| compound | symmetry | system | theory | S (900 K, doping 1e+18 cm⁻³) [μV K⁻¹] | S (900 K, doping 1e+19 cm⁻³) [μV K⁻¹] | S (900 K, doping 1e+20 cm⁻³) [μV K⁻¹] | S (900 K, doping 1e+21 cm⁻³) [μV K⁻¹] |
|---|---|---|---|---|---|---|---|
| B<sub>2</sub>Ir<sub>3</sub>Tm | P6/mmm | electron transport | HSE06 | -17 | -17 | -17 | -17 |